Q: What does r2SCAN+rVV10 give for B-type pentoxide-type Nb2O5(100) with a Ni(001) overlayer?
A: The interface distance d_int is 1.68 Å.

Q: What does r2SCAN+rVV10 give for CuPd(110) on PbF2(111) (fluorite structure)?
A: The interface distance d_int is 2.06 Å.

Q: What does r2SCAN+rVV10 give for HfO2(001) (tetragonal zirconia type) with a TiAl(101) overlayer?
A: The interface distance d_int is 1.20 Å.

Task: estimate the r2SCAN+rVV10 result for scheelite-type PbWO4(101) with an Au(111) overlayer.
Answer: interface distance d_int 2.56 Å

Task: estimate the r2SCAN+rVV10 result for rock salt-type NaCl(110) with a Mo(110) overlayer.
Answer: interface distance d_int 2.38 Å

Task: estimate the r2SCAN+rVV10 result for zircon-type HfSiO4(101) with a Cu(111) overlayer.
Answer: interface distance d_int 2.29 Å

Q: What does r2SCAN+rVV10 give for rock salt-type BaO(001) with a Pb(001) overlayer?
A: The interface distance d_int is 3.09 Å.

Q: What does r2SCAN+rVV10 give for ZrO2(110) (polar orthorhombic hafnia type) with a Pb(111) overlayer?
A: The interface distance d_int is 2.61 Å.

Task: estimate the r2SCAN+rVV10 result for Sr-terminated orthorhombic perovskite-type SrHfO3(101) with a Co(0001) overlayer.
Answer: interface distance d_int 2.52 Å

Q: What does r2SCAN+rVV10 give for wurtzite-type BeO(10−10) with an In(101) overlayer?
A: The interface distance d_int is 3.02 Å.

Task: estimate the r2SCAN+rVV10 result for bismite-type Bi2O3(−101) with a Pd(001) overlayer.
Answer: interface distance d_int 2.15 Å

Q: What does r2SCAN+rVV10 give for zircon-type ZrSiO4(100) with a TiN(001) overlayer?
A: The interface distance d_int is 2.06 Å.

Q: What does r2SCAN+rVV10 give for orthorhombic perovskite-type SrHfO3(001) with a CuPd(110) overlayer?
A: The interface distance d_int is 1.99 Å.

Task: estimate the r2SCAN+rVV10 result for Cu(111) on TiO2(101) (anatase structure).
Answer: interface distance d_int 1.99 Å

Q: What does r2SCAN+rVV10 give for rock salt-type MgO(110) with an Al(111) overlayer?
A: The interface distance d_int is 2.25 Å.

Task: estimate the r2SCAN+rVV10 result for bixbyite-type Sc2O3(110) with an Ag(111) overlayer.
Answer: interface distance d_int 2.28 Å

Q: What does r2SCAN+rVV10 give for X2 oxyorthosilicate-type Y2SiO5(001) with a Pd(111) overlayer?
A: The interface distance d_int is 2.16 Å.

Q: What does r2SCAN+rVV10 give for Tl(0001) on LiF(001) (rock salt structure)?
A: The interface distance d_int is 3.27 Å.

Task: estimate the r2SCAN+rVV10 result for HfO2(111) (baddeleyite type) with a Co(0001) overlayer.
Answer: interface distance d_int 1.72 Å

Q: What does r2SCAN+rVV10 give for Ga2O3(010) (β-gallia type) with a CuPd(110) overlayer?
A: The interface distance d_int is 2.00 Å.

Task: estimate the r2SCAN+rVV10 result for rock salt-type NaF(110) with a Sb(0001) overlayer.
Answer: interface distance d_int 3.00 Å

Q: What does r2SCAN+rVV10 give for fluorite-type CaF2(110) with an Al(111) overlayer?
A: The interface distance d_int is 2.31 Å.

Task: estimate the r2SCAN+rVV10 result for SiO2(100) (rutile type) with a TiN(001) overlayer.
Answer: interface distance d_int 2.76 Å

Task: estimate the r2SCAN+rVV10 result for Cr(110) on LaAlO3(10−10) (rhombohedral perovskite structure).
Answer: interface distance d_int 1.34 Å